DFT results

Task: estimate the PBEsol result for Sm2NiZnO6 (C2/m, #12).
Answer: ΔE_f -2.12 eV/atom